First-principles data

Calculations on lithium aluminum diselenide (Aem2, No. 39) with TASK yield an electron effective mass of 0.40 m₀.

Calculations on intermetallic Co3RuAl2 (Cm, No. 8) (on the lattice of Co3NiAl2) with HISS (remark: doubtful: the cell isn't fully relaxed) yield a mean density of states in a window of roughly ±0.2 eV centred on EF of 0.129 states/eV per atom, a spin polarisation in the vicinity of the Fermi level of 99.90 % and a highest spin moment of any atom of 1.758 μB.